Calculated properties

compound	space group	case	functional	remark	transition level above valence band (+2/+1) [eV]	transition level below conduction band (+2/+1) [eV]
zinc blende Si0.5Ge0.5	F-43m	phosphorus-antimony pair (PGe–SbSi), long-range-ordered alloy	hybrid DFT (HSE06)	P_Ge–Sb_Si(+2) can rearrange into a lower defect	0.58	0.52